Simulation summary

With MACE-MPA-0 (machine-learned potential), we obtain for Sr2Hg4TlIn in R-3m (-3.6% uniaxial strain along [0001]) a strain energy of 5.133 meV atom⁻¹ and an applied uniaxial stress (σ > 0 for tension) of -1.739 GPa.
Calculations on an isolated sheet of LiCuBr2 (+1% uniaxial strain in its plane, at right angles to a shortest lattice vector, other dimensions held) with DFT-LDA (remark: doubtful: the reference from which the result counts may be unsound) yield an electron affinity χ of 3.21 eV.
With PBE+U, we obtain for Na11Li3Ni2O9 in P1 a heat of formation of -1.49 eV/atom.
Calculations on GST-225 (Ge2Sb2Te5) in R3m with rev-vdW-DF2 yield a heat of formation of -0.10 eV/atom. Experiment gives Ge2Sb2Te5 (layered tetradymite-like, P-3m1) a formation enthalpy of -96.16 kJ/mol (298 K, silver-saturated, extrapolated from 455-505 K, EMF of galvanic cells).
With non-SCC DFTB (tight binding), we obtain for alpha-cristobalite silicon dioxide (+2.25% shear strain between [110] and [001]) a strain energy of 1.515 meV atom⁻¹ and a shear stress of 1.604 GPa.
With PBE+U, we obtain for Eu2Mn9Ru5 in I-42m a net magnetization of 0.56 μ_B/atom.
Calculations on NiCoSi4 in P4/mmm with GGA-PBEsol yield a V/N of 12.6 A^3/atom.
With GGA-PBE, we obtain for cadmoselite (cadmium selenide) (+1.2% biaxial strain in the (0001) plane) an ε_zz (z normal to the (0001) plane) of -1.002 %.
With GGA-PBEsol, we obtain for AuIn2Sb2 in P-1 a heat of formation of -0.06 eV/atom.
Calculations on YbAu2In in Fm-3m (+1.5% biaxial strain in the (111) plane) with GGA-PBEsol yield a strain energy of 4.016 meV atom⁻¹ and a mean in-plane normal stress in the tension-positive convention of 2.171 GPa.
Calculations on LuY2O4Cl in P4/mmm (at 3 GPa) with GGA-PBE yield a unit-cell parameter a of 3.833 Å, a c-axis length of 8.670 Å, a density of 5.896 g/cm3 and an avg. NN distance r_NN of 2.319 Å.
With r²SCAN, we obtain for chromium(II) selenide (CrSe) in F-43m a DOS near E_F (about ±0.2 eV) of 0.638 states/eV per atom, an average Fermi velocity of 4.579 10⁵ m/s, a spin polarization P close to the Fermi level of 100 % and a maximum local spin moment of 3.873 μB. When CrSe (phase not stated) is measured, the ordered moment is 2.9 μB (for Cr, in the basal plane, only the component perpendicular to c; non-collinear umbrella structure, total moment is larger, neutron diffraction).
With SCAN, we obtain for TiIrO3 in R3c a DOS near E_F (about ±0.2 eV) of 0.533 states/eV per atom, a spin polarization P close to the Fermi level of 96.55 % and a maximum local spin moment of 0.672 μB.
Calculations on zirconium(IV) sulfide (ZrS2) in Fm-3m with GGA-PBEsol yield a DOS near E_F (about ±0.2 eV) of 0.208 states/eV per atom, an average Fermi velocity of 3.287 10⁵ m/s and a relative total energy (P42/nmc phase taken as zero) of 55.65 meV atom⁻¹.
Calculations on MgSnO2 in Cm with GGA-PBE yield a density of 4.450 g/cm3, an avg. NN distance r_NN of 1.988 Å, a unit-cell parameter a of 11.97 Å, a unit cell dimension b of 3.366 Å, a c-axis length of 10.22 Å and a lattice angle β of the conventional cell of 107.8 °.
Calculations on Ag2Ge2O3 in R-3m (at 6 GPa) with GGA-PBEsol yield a unit-cell parameter a of 5.459 Å, a c-axis length of 10.88 Å, a density of 7.254 g/cm3, an avg. NN distance r_NN of 2.054 Å, a shortest bond length from Ag to its first coordination sphere of 2.403 Å and a distance from silver to the furthest atom in its first coordination sphere of 2.730 Å.
With GGA-PBEsol, we obtain for neodymium cuprate (Nd2CuO4) in I4/mmm (+1.5% biaxial strain in the (001) plane) an ε_zz (z normal to the (001) plane) of -0.864 %.
With r²SCAN, we obtain for Co3Pt2Cu3 in P4mm (-2% biaxial strain in the (001) plane) a DOS near E_F (about ±0.2 eV) of 0.640 states/eV per atom, a spin polarization P close to the Fermi level of -59.29 % and a maximum local spin moment of 2.043 μB.
Calculations on an isolated sheet of LiBiBr4 (-0.5% biaxial strain in its plane) with GGA-PBE yield a harmonic mean of the directional hole effective masses of 1.205 mₑ, a strain energy of 0.200 meV atom⁻¹ and an average in-plane stress (tensile positive) of -0.116 N/m.
Calculations on In2TeS in R-3m with SevenNet-0 (machine-learned potential) yield a V/N of 27.3 A^3/atom.
Calculations on GaAl2PAs2 in Imm2 with GGA-PBE yield a V/N of 22.6 A^3/atom.
With GGA-PBE, we obtain for Ga3N2P in P3m1 (remark: doubtful: it includes the strain energy of another functional's geometry) a heat of formation of -0.16 eV/atom.
With r2SCAN+rVV10, we obtain for ReSTe in R3m (at 3 GPa) a DOS near E_F (about ±0.2 eV) of 0.674 states/eV per atom and an average Fermi velocity of 3.609 10⁵ m/s.
Calculations on RePtSb in F-43m (on the lattice of MnPtSb) with DFT-LDA yield a DOS near E_F (about ±0.2 eV) of 1.760 states/eV per atom, an average Fermi velocity of 2.372 10⁵ m/s, a spin polarization P close to the Fermi level of -4.63 % and a maximum local spin moment of 0.457 μB.
With GGA-PBE, we obtain for Tl3NbSe4 in I-43m (on the lattice of Tl3VSe4) a lowest zone-center optical phonon frequency (negative if imaginary) of 30.71 cm-1, a mean electronic dielectric constant ε_∞ of 8.261, a long-wavelength index of refraction (isotropic average) of 2.874 and a double refraction (n_e − n_o) of 0.000.
With PET-OMAD-S (machine-learned potential), we obtain for Ge3C in P-4m2 a heat of formation of 0.45 eV/atom.
With r2SCAN+D3(BJ), we obtain for WMo2ReS8 in Cm (-4.5% uniaxial strain along [010]) a distance from rhenium to the furthest atom in its first coordination sphere of 2.390 Å and a mean transverse normal strain of 1.063 %.
With DFT-LDA, we obtain for Ti3Ag in Pm-3m an electronic density of states at the Fermi level N(E_F) of 2.067 states/eV per atom and an average Fermi velocity of 1.652 10⁵ m/s.
Calculations on Pd2CoNiGe2Si2 in Pm with GGA-PBE yield a V/N of 14.3 A^3/atom.
Calculations on AuPb2Sn2 in Ccc2 (+1% biaxial strain in the (001) plane) with r²SCAN yield a distance from gold to the furthest atom in its first coordination sphere of 3.026 Å and an ε_zz (z normal to the (001) plane) of -1.561 %.
Calculations on Cs4Au6S5 in P31m (+1.5% uniaxial strain along [0001]) with HSE06@PBE yield a calculated direct gap E_g,dir of 3.165 eV.
Calculations on ZrVC2 in P4/mmm with PET-OMAD-S (machine-learned potential) yield a heat of formation of -0.55 eV/atom.